Computed values

Q: What does GGA-PBEsol give for InGaAl2N4 in P-42m?
A: The electron effective mass is 0.21 m_e.

Task: estimate the GGA-PBE result for rhombohedral AgAuCd2As2 in R3m, no. 160.
Answer: density of states within about 0.2 eV of the Fermi level 0.295 states/eV per atom

Task: estimate the GGA-PBE result for hexagonal LiMgPt4 in P-6, no. 174 ((0001) plane strained biaxially by +3.6%).
Answer: density of states within about 0.2 eV of the Fermi level 0.545 states/eV per atom, energy relative to the unstrained cell 34.75 meV/atom and mean in-plane stress, positive in tension 9.045 GPa

Task: estimate the GGA-PBEsol result for rhombohedral InAlPSb in R3m, no. 160 ((0001) plane strained biaxially by +2.4%).
Answer: energy relative to the unstrained cell 10.13 meV/atom and mean in-plane stress, positive in tension 2.459 GPa

Q: What does LDA+U give for MgZnO2 in P4/mmm (+3% biaxial strain in the (001) plane)?
A: The volume is 9.6 Å³/atom.

Task: estimate the SevenNet-0 (machine-learned potential) result for TaSiC2 in P63mc.
Answer: formation energy -0.12 eV/atom

Q: What does GGA-PBEsol give for monoclinic AgCrHfS4 in P2/m, no. 10 ([100] axis strained by +1.6%, remaining dimensions unchanged)?
A: The mean distance to the nearest neighbour is 2.465 Å, the shortest distance from Hf to its first shell of neighbours is 2.514 Å and the longest distance from Hf to its first shell of neighbours is 2.523 Å.

Experimentally, unstrained TiB (Pnma) has a band gap of 0 eV (a metal, no gap).
Task: estimate the optB88-vdW result for orthorhombic titanium monoboride (TiB) in Pnma, no. 62 ((001) plane strained biaxially by +0.8%).
Answer: theoretical band gap 0.00 eV